We ran PBEsol on BaCaZr2O6 (I-42m) and found that its electron effective mass is 0.98 electron masses.

We ran PBEsol on ordered NaTa0.5Nb0.5O3 (P4/mmm) (remark: doubtful) and found that its electron effective mass is 0.40 electron masses.